{"compound": "NbTi3N2", "space_group": "#44", "method": "r2SCAN", "Drude plasma energy (mean over directions) [eV]": 3.268, "resistivity times mean free path, ρλ (mean over directions) [10⁻¹⁶ Ω m²]": 15.14}
{"compound": "GaAl3Ru6W2", "space_group": "#107", "method": "PET-MAD-S 1.6 (machine-learned potential)", "bulk modulus [GPa]": 218}
{"compound": "AlNi5", "space_group": "#65", "method": "PBEsol+SOC", "net magnetic moment [μB per atom]": 0.21}
{"compound": "PbGe", "space_group": "#44", "method": "PBEsol", "remark": "metallic, and in good metals electrons carry most of the heat; the lattice part leaves out scattering by electrons, so may be too high", "lowest optical phonon at the zone centre (negative if imaginary) [cm⁻¹]": 31.74, "mean lattice thermal conductivity at 300 K [W/(m K)]": 3.723}
{"compound": "Zr3Si3N8", "space_group": "#166", "method": "optB86b-vdW", "mean electron effective mass [electron masses]": 0.52}
{"compound": "AlNiAgMg", "space_group": "#216", "method": "LDA", "volume [Å³ per atom]": 14.1}
{"compound": "HgNa2Cs2P2", "space_group": "#166", "method": "r2SCAN", "calculated band gap [eV]": 1.22}
{"compound": "Pb3ZnSTe3", "space_group": "Amm2", "method": "HSE06", "calculated smallest direct gap [eV]": 1.230}
{"compound": "beta-Ga2Se3", "system": "biaxially strained by +1.5% in the (010) plane", "method": "PBEsol", "remark": "doubtful", "static dielectric constant": 12.4}
{"compound": "Ti2Pt2Ni2InAl", "space_group": "P-4m2", "system": "+1% uniaxial strain along [001]", "method": "OFR2", "volume [Å³ per atom]": 14.5}
{"compound": "Sc4HfAg", "space_group": "P4/mmm", "method": "WC", "formation energy [eV per atom]": -0.06}
{"compound": "SrBaNa2P2", "space_group": "#115", "method": "r2SCAN", "remark": "without LO-TO splitting", "highest zone-center phonon frequency [cm⁻¹]": 228}